Calculated properties

shorted metal-ferroelectric-metal structure of Pca2_1 Hf0.5Zr0.5O2(001) with Ti-terminated TiN(111) as top and bottom electrodes, 8 cation planes thick, ordered alloy, rock-salt TiN strained to fit the film, abrupt single-domain model, polarization counted from cubic fluorite, with 1/6 O added for each outermost cation at its top interface, polarized toward the top interface, at the interface that the polarization points away from | r2SCAN+rVV10 (remark: not checked against measurements) | areal density of contacts from the film's Hf to the electrode's Ti 13.9 per nm² | shortest length of contacts from the film's Hf to the electrode's Ti 2.94 Å | mean length of contacts from the film's Hf to the electrode's Ti 3.46 Å